Computed values

formula	space group	case	method	remark	result
gaseous Ga(OH)2⁻	-	singlet, anion of: dihydroxogallium	ωB97X-D3(BJ)	-	E_ZPE 0.696 eV; lowest harmonic frequency 208 cm⁻¹; highest harmonic vibrational frequency 3886 cm⁻¹
beta-MoSi2	P6222	Se on Si's site, with the pure elements as reservoirs	HSE06 hybrid DFT	an unsure finite-size correction; not checked against measurements	formation energy ΔE_f with the Fermi level at the center of the bandgap 3.37 eV; most stable charge state with the Fermi level at midgap 2 e; E_f(q = +2, E_F = E_VBM) 2.83 eV; E_f(q = +1, E_F = E_VBM) 3.10 eV; E_f(q = 0, E_F = E_VBM) 3.38 eV
tetragonal (P42/nmc) HfO2 with Mg on 3.12% of the cation sites and compensating vacancies on 1.56% of the O sites	-	clamped to the polar phase's (001) plane at -3% biaxial strain, in its own lowest orientation, one quasi-random Hf31MgO63 cell	r²SCAN+rVV10	the tetragonal cell is distorted, and is tetragonal only on average	mass per unit volume 10.571 g/cm³; effective IR-active phonon frequency 260 cm⁻¹
α-Si3N4	P31c	Ce on Si's site, on the 6c site with 4 N neighbours at a mean 1.74 Å	DD-RSH-CAM	a charge may not be stable; a further charge may be stable; the carriers may be the host's own; not checked against measurements	lowest thermodynamically stable charge state -4 e